First-principles data

TaPt2 in I4/mmm by r2SCAN -> electronic DOS in a window of about ±0.2 eV centered on the Fermi energy 0.376 states/eV per atom, average electron speed at the Fermi level 5.543 10⁵ m/s
CoPt$_2$Ni$_3$ in #8, (010) surface plane, 3.9 Å thick by HISS -> electronic DOS in a window of about ±0.2 eV centered on the Fermi energy 0.214 states/eV per atom, spin polarisation near the Fermi level -2.98 %
YRh$_2$B$_2$C in #139, (100) surface plane, 7.5 Å thick by PBEsol -> electronic DOS in a window of about ±0.2 eV centered on the Fermi energy 0.357 states/eV per atom
Fe$_2$Pt$_2$Ni$_5$ in #12, (001) surface plane, 12.5 Å thick by PBEsol -> electronic DOS in a window of about ±0.2 eV centered on the Fermi energy 1.072 states/eV per atom, spin polarisation near the Fermi level -64.52 %, largest single-site spin moment (m$_{max}$) 2.942 Bohr magnetons
Nb2CSi in P63/mmc by r2SCAN+D3(BJ)+SOC -> electronic DOS in a window of about ±0.2 eV centered on the Fermi energy 0.324 states/eV per atom
TiZnGa, (11-20)-oriented film, ~8 Å thick, outermost Ga replaced by Al by HSE06 -> electronic DOS in a window of about ±0.2 eV centered on the Fermi energy 0.446 states/eV per atom
orthorhombic NiGe in Pnma by BEEF-vdW -> electronic DOS in a window of about ±0.2 eV centered on the Fermi energy 0.297 states/eV per atom
Sr2Ag6In in P-3m1 by TM (remark: doubtful) -> electronic DOS in a window of about ±0.2 eV centered on the Fermi energy 0.505 states/eV per atom
Pt3Au in Pmmm, (110) surface, 6.9 Å film by TASK (remark: doubtful) -> electronic DOS in a window of about ±0.2 eV centered on the Fermi energy 1.279 states/eV per atom
IrCo$_2$Al$_4$ in #166, (0001) surface plane, 19.4 Å thick by vdW-DF -> electronic DOS in a window of about ±0.2 eV centered on the Fermi energy 0.635 states/eV per atom
YNb2B6, (10-10) film, about 14 Å thick ({11-20} on the underlying hexagonal axes), with Ta for the outermost Nb by HSE06 -> electronic DOS in a window of about ±0.2 eV centered on the Fermi energy 0.149 states/eV per atom
Ti3CN2 in Cmcm, (001) surface, 8.5 Å film by LDA -> electronic DOS in a window of about ±0.2 eV centered on the Fermi energy 0.319 states/eV per atom
VHfTaC$_3$ in #107, (110) surface plane, 8.8 Å thick by SOGGA -> electronic DOS in a window of about ±0.2 eV centered on the Fermi energy 0.400 states/eV per atom
hexagonal close-packed ruthenium, (10-11) surface plane, 10.2 Å thick by PBEsol -> electronic DOS in a window of about ±0.2 eV centered on the Fermi energy 1.048 states/eV per atom
CrCo$_2$Ge Heusler alloy, (110) surface plane, 6.0 Å thick by PBEsol -> electronic DOS in a window of about ±0.2 eV centered on the Fermi energy 1.252 states/eV per atom, spin polarisation near the Fermi level 56.91 %, largest single-site spin moment (m$_{max}$) 2.575 Bohr magnetons
IrPt in #129, (100) surface plane, 9.6 Å thick by r2SCAN+SOC -> electronic DOS in a window of about ±0.2 eV centered on the Fermi energy 1.264 states/eV per atom
LuAuSi in #187 by r2SCAN -> electronic DOS in a window of about ±0.2 eV centered on the Fermi energy 0.197 states/eV per atom
La$_2$AuCu in #31, (100) surface plane, 9.3 Å thick by PBEsol (remark: doubtful) -> electronic DOS in a window of about ±0.2 eV centered on the Fermi energy 0.996 states/eV per atom
alpha-VIr in #65 by HSE12s -> electronic DOS in a window of about ±0.2 eV centered on the Fermi energy 0.143 states/eV per atom
Ru$_2$AuAl$_3$, (110)-oriented film, thickness t ≈ 11 Å (ordered-cell indices) by r2SCAN -> electronic DOS in a window of about ±0.2 eV centered on the Fermi energy 0.297 states/eV per atom
TiNb$_2$Mo in #225, (110) surface plane, 11.3 Å thick by PBEsol (remark: doubtful) -> electronic DOS in a window of about ±0.2 eV centered on the Fermi energy 1.451 states/eV per atom
NiAs-type niobium monosulfide by SG4 -> electronic DOS in a window of about ±0.2 eV centered on the Fermi energy 0.677 states/eV per atom, average electron speed at the Fermi level 5.353 10⁵ m/s
PdAg$_4$Zn$_5$ in #123, (101) surface plane, 12.1 Å thick by mBEEF -> electronic DOS in a window of about ±0.2 eV centered on the Fermi energy 0.285 states/eV per atom
W2Al5 in P4/mbm, (100) surface, 18.2 Å film by HISS -> electronic DOS in a window of about ±0.2 eV centered on the Fermi energy 0.322 states/eV per atom
Hf$_2$TaS$_4$Se$_2$ in #12, two-dimensional crystal, 2-layer slab by r2SCAN+D3(BJ) -> electronic DOS in a window of about ±0.2 eV centered on the Fermi energy 0.332 states/eV per atom
Rh$_2$PtIn in #139, (100) surface plane, 6.0 Å thick by MS-B86bl -> electronic DOS in a window of about ±0.2 eV centered on the Fermi energy 1.183 states/eV per atom
L12 Pd$_3$Ag by rMS-RPBEl -> electronic DOS in a window of about ±0.2 eV centered on the Fermi energy 1.034 states/eV per atom
Ni$_5$As in #12, (110) surface plane, 12.2 Å thick by r2SCAN -> electronic DOS in a window of about ±0.2 eV centered on the Fermi energy 1.336 states/eV per atom
ordered CdS$_{0.5}$Se$_{0.5}$ in #59, (100) surface plane, 5.8 Å thick by LDA -> electronic DOS in a window of about ±0.2 eV centered on the Fermi energy 0.395 states/eV per atom
GdSn$_2$ in #63 by PBEsol -> electronic DOS in a window of about ±0.2 eV centered on the Fermi energy 0.530 states/eV per atom, spin polarisation near the Fermi level -16.65 %, largest single-site spin moment (m$_{max}$) 6.819 Bohr magnetons
Co$_3$CuAl$_4$ in #123, (110) surface plane, 10.0 Å thick by PBEsol -> electronic DOS in a window of about ±0.2 eV centered on the Fermi energy 0.607 states/eV per atom
TaNb$_2$C$_2$ in #166, (11-20) surface plane, 9.4 Å thick by HSE06 -> electronic DOS in a window of about ±0.2 eV centered on the Fermi energy 0.478 states/eV per atom